Q: What does DFT (PBEsol) give for TaNb2C3 (space group C2/m)?
A: The volume per atom is 11.0 A^3/atom.

Task: estimate the DFT (r2SCAN) result for GaAu8K4 (space group C2/m, #12).
Answer: volume per atom 25.1 A^3/atom

Q: What does r2SCAN+rVV10 give for LaCuGe2 (space group Cmcm)?
A: The volume per atom is 19.9 A^3/atom.

Task: estimate the hybrid DFT (HSE06) result for LaSb3Se6 (space group P21/m).
Answer: volume per atom 28.3 A^3/atom

Q: What does DFT (r2SCAN) give for NbLi5O5 (space group C2/c, #15)?
A: The volume per atom is 10.3 A^3/atom.

Q: What does DFT (r2SCAN) give for AlFeTm (space group Amm2, #38)?
A: The volume per atom is 17.7 A^3/atom.

Task: estimate the HSE06+D3 result for Ge2Sb2Se5 (space group P-3m1, #164).
Answer: volume per atom 23.6 A^3/atom

Q: What does r2SCAN+rVV10 give for Zr5CuPb3 (space group P63/mcm)?
A: The volume per atom is 21.6 A^3/atom.